Relaxed structures from a DFT study of an In vacancy near the interface of Al2O3 on cation-terminated In0.5Ga0.5As(001)

They can include metastable forms and reference structures, such as a clean host or a free molecule. Learned potentials proposed many of the starting structures, and made any amorphous part.

A periodic cell (Al116As96Ga56H4In55O196, net moment 1 μB), relaxed in HSE06:
523
Lattice="11.849 11.7451 0 -11.849 11.7451 0 0.4268 0.5867 31.418" pbc="T T T"
In -5.345 5.633 0.032
In -11.353 11.822 0.022
In -5.354 17.353 0.045
Ga -2.799 3.127 0.105
O 0.615 4.076 0.057
O -4.014 10.554 0.135
O 7.866 10.586 0.126
In 0.483 11.851 0.062
Ga -2.744 14.879 0.085
Ga 2.67 15.049 0.232
In -0.518 6.562 0.296
In -0.429 18.357 0.267
In -5.693 11.811 0.488
In 6.115 11.771 0.457
Ga 2.898 9.139 0.831
Ga -8.928 9.15 0.833
Ga 8.976 9.272 0.832
Ga -2.894 9.262 0.852
H -9.036 13.846 1.075
As 4.435 4.564 1.381
As 4.389 16.488 1.527
As -4.151 13.539 1.67
As 7.61 13.538 1.655
As -1.578 16.462 1.66
As -4.284 19.213 1.735
As -1.705 4.705 1.751
As -4.314 7.438 1.776
As 1.558 7.404 1.782
As 1.695 13.405 1.821
As 1.554 19.206 1.823
Ga 0.537 3.703 1.894
As -1.285 10.749 1.87
As 10.565 10.786 1.857
As -10.18 13.264 1.877
As -7.431 10.624 2.006
As 4.42 10.596 2.008
In -5.848 15.069 3.036
Ga 3.248 6 3.062
In 0.063 14.962 3.106
In 5.915 15.006 3.085
Ga -2.79 12.091 3.226
Ga 9.011 12.105 3.181
Ga -2.941 17.832 3.249
Ga 3.111 17.827 3.203
In 6.034 8.948 3.259
In -5.844 8.963 3.283
In 0.119 9.07 3.265
In 0.09 20.861 3.293
Ga -2.991 6.1 3.36
Ga 3.014 12.075 3.391
Ga -8.789 12.027 3.512
As 1.637 4.525 4.267
As -4.195 10.526 4.621
As 7.649 10.538 4.622
As 1.698 16.369 4.635
As -4.363 4.614 4.734
As -7.5 7.597 4.74
As -1.526 7.594 4.688
As 4.365 7.567 4.676
As 4.463 13.537 4.72
As -7.31 13.557 4.682
As -1.506 13.578 4.71
As -4.277 16.369 4.708
As -1.521 19.329 4.678
As -1.593 1.782 4.765
As -10.165 10.501 4.831
As 1.692 10.513 4.772
In 0.17 6.024 5.923
Ga 2.998 3.226 5.981
In 5.993 6.133 6.137
Ga 8.974 9.074 6.132
In -5.781 11.991 6.124
In 0.065 12.036 6.141
In 6.042 11.982 6.119
In 0.117 17.87 6.112
In 0.08 0.316 6.175
Ga -2.928 3.252 6.218
In -5.884 6.14 6.194
Ga 3.052 9.038 6.19
Ga -2.874 9.081 6.151
Ga -2.886 14.966 6.195
Ga 3.045 14.956 6.171
Ga -8.797 9.058 6.266
As 4.351 4.661 7.548
As 1.703 1.787 7.584
As -1.465 4.71 7.568
As 1.649 7.523 7.553
As -4.254 7.622 7.618
As 7.593 7.617 7.605
As 4.433 10.536 7.615
As -7.398 10.566 7.635
As -1.518 10.553 7.614
As 10.317 10.558 7.611
As -4.236 13.465 7.642
As 1.679 13.478 7.626
As 7.594 13.45 7.646
As -1.49 16.435 7.622
As 4.387 16.417 7.659
As 1.662 19.325 7.663
In 0.073 9.031 9.026
In -5.878 14.961 9.037
In 0.077 3.213 9.069
Ga 3.036 6.119 9.052
Ga -2.844 6.16 9.053
In -5.838 9.08 9.114
In 6.005 9.07 9.099
Ga -8.794 12.043 9.067
Ga -2.868 12.004 9.11
Ga 3.053 12.003 9.078
Ga 8.974 12.004 9.116
In 0.083 14.947 9.097
In 6.004 14.951 9.102
Ga -2.87 17.903 9.07
Ga 3.037 17.875 9.126
In 0.06 20.83 9.086
As -4.216 4.694 10.529
As 1.66 4.696 10.545
As 4.411 7.566 10.542
As 1.652 10.52 10.508
As -10.186 10.567 10.526
As -4.255 16.432 10.516
As -1.497 7.597 10.561
As -4.234 10.534 10.577
As 7.605 10.527 10.573
As -7.439 13.505 10.55
As -1.499 13.471 10.576
As 4.407 13.479 10.56
As 10.356 13.478 10.564
As 1.655 16.433 10.577
As -1.512 19.346 10.57
As 4.425 19.331 10.574
Ga -2.856 3.235 12.007
Ga 3.028 3.236 11.993
In 6.04 6.144 12.047
Ga -2.88 9.041 12.03
Ga 3.004 9.035 11.956
Ga 8.959 9.042 12.037
In 0.094 11.983 12.042
In 6.043 12.046 12.02
In -5.806 12.059 12.008
Ga -2.875 14.98 11.996
Ga 3.033 14.967 12.005
Ga 3.006 20.804 11.967
In -5.791 6.144 12.055
In 0.096 6.148 12.066
In 11.94 12.008 12.057
In 0.086 17.9 12.078
As -7.451 10.527 13.355
As 4.392 10.508 13.351
As 1.655 1.819 13.481
As -1.484 4.656 13.536
As 4.417 4.665 13.479
As 1.666 7.643 13.544
As -1.527 10.496 13.492
As 10.32 10.501 13.49
As 1.65 13.545 13.476
As -4.229 13.558 13.482
As 7.626 13.555 13.48
As -1.499 16.4 13.53
As 4.426 16.407 13.477
As 1.666 19.397 13.543
As -4.194 7.583 13.571
As -4.207 19.323 13.568
Ga -8.773 12.027 14.767
Ga 3.074 12.013 14.764
Ga 3.057 6.125 14.94
In -5.858 9.147 14.875
In 5.984 9.14 14.879
Ga -2.862 12.042 14.89
Ga 8.989 12.043 14.894
Ga 3.059 17.871 14.931
In 5.977 14.948 14.994
In -5.876 14.952 14.995
In -0.037 20.754 15.05
In 0.087 3.232 15.086
Ga -2.822 6.071 15.071
In -0.035 9.004 15.05
In 0.08 14.97 15.073
Ga -2.831 17.814 15.07
As -10.253 10.714 16.221
As 1.595 10.709 16.225
As -4.401 10.77 16.306
As 7.448 10.766 16.303
As -7.33 13.234 16.338
As 4.52 13.227 16.331
As 4.504 7.575 16.379
As 4.507 19.323 16.37
As 1.765 4.708 16.492
As -1.482 13.356 16.482
As 10.373 13.355 16.484
As -4.212 16.293 16.529
As 7.641 16.294 16.526
As 1.763 16.449 16.478
As -1.451 7.452 16.675
As -1.453 19.196 16.669
Ga 2.901 9.06 17.417
Ga 2.903 20.808 17.409
Ga -3.089 9.117 17.495
Ga 8.76 9.115 17.493
Ga -8.767 14.664 17.646
Ga 3.08 14.659 17.634
In -5.433 6.456 17.795
In 6.413 6.452 17.803
In 0.419 0.519 18.012
In 0.411 12.261 18.011
Ga -2.982 14.571 18.011
Ga 8.872 14.574 18.006
O 1.54 8.004 18.169
O 1.54 19.751 18.158
In 0.5 6.198 18.306
In -5.754 12.146 18.288
In 6.099 12.143 18.283
In 0.504 17.941 18.297
O -4.463 8.166 18.392
O 7.387 8.164 18.39
O 1.632 2.135 18.598
O 1.628 13.878 18.587
O -3.999 13.245 18.939
O 7.856 13.245 18.93
O 4.347 15.084 18.948
H -2.209 3.718 19.026
O -7.503 15.085 18.964
H -2.213 15.462 19.029
O -9.003 10.021 19.09
O 2.846 10.02 19.096
O -3.077 10.162 19.119
O 8.774 10.161 19.115
O 3.397 6.028 19.53
O 3.393 17.77 19.516
Al 1.386 8.988 19.604
O -7.483 12.455 19.611
O 4.369 12.453 19.602
Al 1.384 20.735 19.592
O -6.091 10.265 19.676
O 5.76 10.264 19.675
O 0.747 4.635 19.767
Al 4.599 4.842 19.809
Al -4.604 9.301 19.76
Al 7.246 9.3 19.757
O 0.743 16.379 19.759
Al 4.599 16.588 19.794
O -5.761 17.581 19.794
O 6.087 17.583 19.785
O -0.306 21.099 19.85
O -0.304 9.357 19.858
O -0.194 11.785 19.931
O 11.668 11.78 19.931
Al 1.184 2.971 20.084
Al -1.634 10.643 20.13
Al 10.217 10.644 20.126
Al -7.78 10.796 20.148
Al 4.073 10.795 20.148
Al 1.179 14.714 20.075
O -0.029 6.969 20.468
O -0.032 18.713 20.463
Al -7.444 13.998 20.595
Al 4.409 14.002 20.579
O -0.347 2.509 20.834
Al -3.813 13.228 20.762
Al 8.047 13.232 20.752
O -0.352 14.255 20.826
O -5.547 13.961 20.916
O 6.31 13.965 20.903
O 2.302 20.069 20.948
Al 3.132 6.818 21.012
O 2.305 8.326 20.96
Al 3.127 18.559 20.998
O 2.629 2.943 21.105
O -2.251 12.238 21.121
O 9.606 12.241 21.112
O 2.63 14.685 21.089
O -4.623 8.212 21.196
O 7.227 8.213 21.193
Al 0.485 17.267 21.243
Al 0.492 5.526 21.25
Al -0.804 8.348 21.342
Al -0.804 20.093 21.337
Al -5.619 6.715 21.355
Al 6.233 6.716 21.363
O -2.228 9.532 21.403
O -7.065 15.776 21.394
O 4.785 15.776 21.378
O -2.225 21.282 21.4
O -3.249 14.846 21.508
O 8.607 14.85 21.501
Al -0.396 12.594 21.624
Al 11.462 12.589 21.617
O -8.626 10.631 21.796
O 3.226 10.631 21.8
O -4.473 11.944 21.942
O 7.386 11.949 21.93
Al -1.521 15.034 21.947
Al -5.106 15.437 21.924
Al 6.75 15.442 21.912
Al -1.516 3.293 21.952
O 2.154 5.667 22
O 4.589 6.932 21.995
O 2.149 17.41 21.989
O 4.584 18.676 21.981
O -0.853 4.919 22.235
O -7.512 12.945 22.189
O 4.346 12.952 22.172
O -0.86 16.66 22.232
O -10.568 12.681 22.394
O 1.28 12.675 22.382
Al 3.1 15.835 22.435
O -4.884 17.188 22.362
O 6.969 17.192 22.355
Al 3.102 4.093 22.452
O -1.914 7.396 22.477
Al -3.317 8.554 22.494
O 0.377 9.048 22.529
Al 2.193 9.258 22.476
O -1.916 19.142 22.467
Al -3.317 20.302 22.489
O 0.379 20.797 22.523
Al 2.194 21.002 22.461
Al -5.833 12.842 22.632
Al 6.025 12.85 22.614
Al -2.832 11.501 22.81
Al 9.022 11.506 22.806
Al -8.948 12.111 22.834
Al 2.908 12.123 22.81
O -0.947 11.437 23.013
O 10.907 11.443 23.005
O -0.806 2.346 23.272
O -0.808 14.07 23.256
O -5.287 14.443 23.372
O 6.567 14.45 23.36
Al -1.526 6.036 23.496
Al -1.537 17.783 23.49
O 1.645 3.758 23.63
O 2.919 8.103 23.635
O 1.639 15.495 23.606
O 2.92 19.852 23.623
O 4.191 4.763 23.715
O -3.263 9.966 23.66
O 8.588 9.969 23.655
O 4.191 16.509 23.693
Al 1.063 2.075 23.791
Al 3.847 6.569 23.813
O -4.209 7.696 23.839
O 7.637 7.695 23.828
Al -0.008 10.223 23.813
Al 1.067 13.809 23.785
Al 3.842 18.313 23.799
Al -0.003 21.976 23.804
Al -4.53 5.993 24.042
O -2.968 12.906 23.965
O 8.89 12.914 23.961
Al -4.538 17.74 24.047
O 1.822 10.327 24.067
O 1.833 22.086 24.053
O -2.858 5.186 24.247
O -2.866 16.932 24.246
O -5.645 12.216 24.407
O 6.216 12.218 24.379
O -9.021 13.036 24.375
O 2.829 13.034 24.353
O -0.063 18.109 24.435
O -0.059 6.361 24.453
Al -4.472 13.521 24.608
Al 7.383 13.528 24.596
Al 1.217 16.858 24.72
O 5.31 18.568 24.734
Al 1.225 5.116 24.751
O 5.313 6.82 24.751
Al -1.506 13.438 24.917
Al 10.346 13.459 24.926
Al -3.642 8.954 25.094
Al 2.428 8.976 25.095
Al 8.208 8.95 25.087
Al 2.436 20.73 25.081
O 0.273 1.475 25.241
O -0.792 9.561 25.237
O 0.271 13.207 25.234
Al 5.072 16.413 25.237
O 6.834 16.542 25.244
O 2.661 17.692 25.243
O -0.788 21.312 25.226
O 2.67 5.952 25.271
Al -6.783 16.425 25.267
O -5.02 16.541 25.251
O -5.467 9.569 25.411
O 6.387 9.558 25.396
O -2.338 19.322 25.543
O -2.338 7.574 25.562
Al -3.272 4.157 25.725
Al -0.417 7.771 25.712
Al -3.283 15.898 25.72
Al -0.413 19.523 25.693
O -1.564 3.39 25.822
O -1.581 15.116 25.79
Al -6.42 8.172 25.892
Al 5.427 8.174 25.906
Al -5.746 11.249 25.897
Al 6.118 11.241 25.858
Al -8.139 13.242 25.903
Al 3.725 13.221 25.877
O -7.205 14.801 26.007
O 4.652 14.788 25.958
O -3.98 14.273 26.065
O 7.883 14.276 26.054
O 1.274 8.315 26.216
O 3.755 8.773 26.212
O 1.28 20.066 26.196
O 3.759 20.519 26.201
O 1.074 4.334 26.343
O -2.07 12.258 26.299
O 9.789 12.263 26.292
O 1.062 16.062 26.303
O 4.615 11.828 26.538
O -7.243 11.861 26.583
O -3.224 9.716 26.683
O 8.63 9.715 26.677
Al -1.528 10.514 26.694
Al 10.323 10.518 26.683
Al 0.76 1.074 26.847
Al 0.77 12.805 26.84
O 4.564 5.387 26.928
O 4.557 17.116 26.896
Al 2.652 5.138 27.047
Al 2.646 16.862 27.008
O -0.677 18.328 27.046
Al -2.44 18.414 27.047
O 0.29 22.936 27.038
Al -0.379 3.696 27.138
O -0.685 6.555 27.061
Al -2.448 6.662 27.061
O -5.25 7.48 27.079
O 6.608 7.49 27.085
O 0.277 11.187 27.058
O 2.425 13.242 27.116
O -9.44 13.28 27.146
Al -0.397 15.421 27.091
O -4.883 12.086 27.248
O 6.983 12.071 27.208
O -3.114 5.061 27.267
O -3.098 16.81 27.254
Al -3.359 13.046 27.388
Al 8.493 13.042 27.375
Al 2.637 8.118 27.601
Al 2.634 19.849 27.576
Al 4.874 15.424 27.724
Al -6.972 15.448 27.769
O -0.272 2.089 27.885
O -0.265 13.826 27.873
O 1.948 6.485 28.009
Al -4.189 8.852 28.021
Al 7.669 8.854 28.025
O 1.95 18.211 27.971
Al 5.64 6.359 28.143
Al 5.622 18.086 28.118
O -0.997 9.465 28.208
O 3.126 15.568 28.196
O -0.989 21.219 28.197
O 3.132 3.86 28.251
Al 5.444 12.134 28.348
O 4.206 7.589 28.4
O -5.754 9.705 28.445
O 6.103 9.724 28.443
Al -6.431 12.183 28.387
Al 0.292 17.963 28.44
O 4.196 19.317 28.387
Al 0.287 6.229 28.463
O -2.966 7.482 28.463
O 4.937 13.859 28.465
O -3.032 14.441 28.528
O 8.801 14.434 28.533
O -5.549 16.386 28.485
O 6.277 16.371 28.467
O -2.947 19.232 28.454
Al 0.394 10.426 28.612
O -6.939 13.903 28.564
Al 0.408 22.17 28.586
O 1.992 9.549 28.675
Al 3.107 13.712 28.748
Al -3.805 15.992 28.727
Al 8.013 15.978 28.724
O -0.068 16.253 28.682
O 2.002 21.286 28.656
O -0.013 4.511 28.756
O 9.257 12.081 28.841
Al -8.782 13.765 28.781
O -2.608 12.088 28.861
O 3.745 11.92 29.133
O -8.142 11.944 29.16
Al -1.25 13.155 29.232
Al 10.589 13.168 29.231
Al -6.628 8.564 29.417
Al 5.234 8.582 29.428
Al -1.822 20.24 29.444
Al -1.842 8.493 29.452
O -3.382 9.529 29.493
O 8.482 9.527 29.499
O -0.404 7.202 29.686
Al -8.79 10.482 29.738
Al 3.058 10.493 29.748
O -0.069 11.778 29.715
O -0.374 18.948 29.671
O -0.043 23.537 29.681
O -5.663 7.104 29.754
O 6.217 7.134 29.758
Al -3.788 11.17 29.785
Al 8.085 11.173 29.78
O 6.533 12.046 29.831
O -5.34 12.047 29.861
O 1.748 13.882 29.91
O 1.758 2.233 30.001
Al 0.66 15.282 30.012
Al 0.614 3.577 30.173
O -3.552 4.749 30.448
O -3.496 16.504 30.439
O -0.991 2.667 30.589
O -7.644 9.387 30.566
O 4.205 9.398 30.569
O -0.935 14.429 30.559
H 4.156 15.004 30.687
O 1.504 16.389 31.066
O -1.428 8.791 31.184
O -9.7 10.748 31.217
O 2.162 10.79 31.227
O -1.372 20.562 31.169
